At the HISS+SOC level, a freestanding sheet of TiSnPtSe6 (P312, trigonal) (1 monolayer) shows a calculated minimum direct band gap of 1.554 eV. According to HSE06, the (100) surface of Zn3Sb2 (P-1) (4.2 Å film) has a calculated minimum direct band gap of 1.649 eV. At the PBEsol level, the YZrHCl(11-20) surface (R3m, rhombohedral) (7.0 Å thick) (remark: doubtful: the gap is so narrow that the bands may be crossed or inverted) shows a calculated minimum direct band gap of 0.111 eV. According to PBEsol, the MgZn4Se5(100) surface (I-4, tetragonal) (9.0 Å thick) has a calculated minimum direct band gap of 1.387 eV. According to vdW-DF2, the K2NaNbO4(100) surface (I-4, tetragonal) (8.6 Å thick) has a calculated minimum direct band gap of 3.078 eV. According to r2SCAN, the (11-20) surface of CuGePS (R3m) (9.3 Å film) has a calculated minimum direct band gap of 0.606 eV. According to HSE06, the Ag2HgSiSe4(100) surface (I-42m, tetragonal) (14.6 Å thick) has a calculated minimum direct band gap of 1.165 eV. At the AM05 level, the YCuSe2(11-20) surface (P3m1, trigonal) (6.1 Å thick) shows a calculated minimum direct band gap of 1.340 eV.